Calculated properties

- ZrNbN (space group P4/nmm): DFT (PBEsol) B0 215 GPa
- GeO₂(100) (space group I4̄2d): r2SCAN meta-GGA (remark: perhaps lowered by a distortion) surface energy 0.80 J m-2
- FeSn4 (space group P4/mmm): r2SCAN meta-GGA formation enthalpy 0.14 eV/atom
- BaCu2Se2 (space group Pnma), (111) surface: r2SCAN meta-GGA surface energy 0.53 J m-2
- Ga₆Mn₅ (space group C2/m): r2SCAN meta-GGA magnetization M 0.00 Bohr magnetons per atom
- AgPtRb (space group Pc): r2SCAN meta-GGA magnetization M 0.00 Bohr magnetons per atom
- CuSb₃Ti₅ (space group P6₃/mcm): r2SCAN meta-GGA degree of current spin polarization (negative when minority-spin dominated) 0.00 %, lowest Drude plasma frequency in any crystal direction 2.14 eV, largest principal value of the plasma frequency tensor 3.19 eV, product of bulk resistivity and electron mean free path 23.3 10⁻¹⁶ Ω m², best-axis resistivity scaling figure of merit ρ0 × λ 14.7 10⁻¹⁶ Ω m², ρ0λ along the worst transport axis 33.0 10⁻¹⁶ Ω m²
- Al₂C₂O₂ScY (space group R3̄m): r2SCAN meta-GGA density 4.04 g/cm³, decomposition energy (negative if stable) 21 meV/atom, atomisation energy per atom 6.42 eV/atom
- F₅PdRb₂ (space group P4/mmm): HSE06 hybrid DFT HSE06 birefringence at 193 nm 0.805, refractive index n at 193 nm from the HSE06 band structure 1.94
- O₇SeTe₂ (space group Pmn2₁): DD-r²SCANH with spin-orbit coupling difference between the lowest direct and fundamental band gaps (E_dir − Eg) in DD-r2SCANH 0.14 eV
- CuGd₃O₆ (space group P1̄): HSE06 hybrid DFT magnetization M 0.00 Bohr magnetons per atom
- BiOSc₂ (space group P4/nmm): r2SCAN meta-GGA maximum local magnetic moment 0.65 Bohr magnetons, net magnetization 0.14 T, modulus of the electron spin polarization P(EF) 82 %, ferromagnetic stabilization energy relative to the lowest competing magnetic order 7 meV per magnetic atom
- O₁₂Sb₄Sn (space group Pbcn): r2SCAN meta-GGA shear modulus of elasticity 24 GPa, elastic modulus 58 GPa
- La4MgSi3O13 (space group P63): HSE06 hybrid DFT calculated minimum direct energy gap 6.37 eV, calculated band gap including spin-orbit coupling 6.35 eV
- Bi2O2Te (space group I4/mmm): HSE06 with spin-orbit coupling momentum-space separation Δk of the Weyl nodes nearest the Fermi energy from HSE06 0.00 Å⁻¹, log₁₀ of the HSE06 free-electron density n (cm⁻³) at 300 K 18.5
- Ba₃Ga₃O₁₄Si₂Ta (space group P321): r2SCAN meta-GGA κL along a at 300 K (BTE, r2SCAN) 2.42 W/(m K), lattice thermal conductivity along the b axis at 300 K (BTE, r2SCAN) 2.42 W/(m K), c-axis κ_lat at 300 K from first-principles Boltzmann transport (r²SCAN) 3.72 W/(m K), MFP below which phonons contribute 50% of κ_lat at 300 K (r²SCAN, BTE) 46.4 nm, mean κ_lat at 300 K with no phonon–isotope scattering (r2SCAN phonon BTE) 2.87 W/(m K), four-phonon scattering fraction for heat-carrying modes at 300 K from the Boltzmann transport equation with r2SCAN 9.5 %
- gamma-O₈P₂Zn₃: DD-r²SCANH with spin-orbit coupling difference between the lowest direct and fundamental band gaps (E_dir − Eg) in DD-r2SCANH 0.15 eV
- CrB-type BNb: r2SCAN meta-GGA ρel-ph (T = 300 K, lowest-resistivity direction) 8.34 micro-ohm cm
- BaS₃Te (space group Pnma): r²SCAN+rVV10 formation enthalpy -1.09 eV/atom
- sulvanite Cu₃NbSe₄, temperature: 600, bands: hse06, carriers: holes, doping: 19: AMSET without the carriers' screening of phonons (r²SCAN's bands fitted to HSE06's, with spin-orbit coupling) hole mobility at 600 K (AMSET) 125 cm²/Vs, hole drift mobility along the second-best axis at T = 600 K from AMSET 125 cm²/Vs, ratio of POP to total scattering rate for holes in the pristine crystal at T = 600 K 89 %, Fröhlich scattering rate for holes in the pristine material at 600 K 16.0 per ps, μh (p = 10¹⁹ cm⁻³, 600 K, AMSET) 50 cm²/Vs, p-type conductivity at p = 10¹⁹ cm⁻³ and 600 K (AMSET) 80 S/cm
- Ti2SnC MAX phase (space group P63/mmc), (10-12) surface: r2SCAN meta-GGA electron work function 3.39 eV
- ZrRhP (space group Pnma): r2SCAN meta-GGA formation enthalpy -1.40 eV/atom
- LiOH·H2O (space group C2/m): HSE06 hybrid DFT calculated minimum direct energy gap 6.79 eV
- BeCN₂ (space group I4̄m2): r2SCAN meta-GGA maximum directional lattice thermal conductivity at 300 K from the Boltzmann transport equation with r2SCAN 63.32 W/(m K)
- BaF₈Sc₂ (space group C2/m): r2SCAN meta-GGA electronic contribution to the dielectric constant from r2SCAN 2.69
- Ta2MnFe3 (space group P63/mmc), (10-10) surface: r2SCAN meta-GGA surface energy 2.95 J m-2
- CrHfSi (space group Pnma): r²SCAN, for the best-conducting or the mean polarisation (remark: above a zero of ε1 at 1.76 eV that is too damped to count) Epl of the lowest plasmon mode (best-conducting or average polarization) 18.87 eV
- AgNi₂O₆Te (space group P1): r²SCAN+U shear modulus of elasticity 54 GPa, elastic modulus 146 GPa
- HfO₄Sn₂ (space group P4₂/mbc): r²SCAN+rVV10 magnetization M 0.00 Bohr magnetons per atom
- I₃Ir₂La₄ (space group R3̄m): vdW-DF3-opt2 volume per atom 32.5 Å^3/atom
- O₆Sr₂TaY (space group I4/m): r2SCAN meta-GGA density 6.36 g/cm³, decomposition energy (negative if stable) 16 meV/atom, atomisation energy per atom 6.73 eV/atom
- N₂Ra₃Sb₂Sr₃(112̄0) (space group P6₃/mmc): r²SCAN+rVV10 surface energy 0.70 J m-2